First-principles data

Crystal; Symmetry; Functional; Random-phase approximation energy of formation relative to the DFT value [eV atom⁻¹]
Sc2MnN3; C2/m; derived from VASP (r2SCAN) and from the RPA on formation and cohesion (on r2SCAN's orbitals); 0.11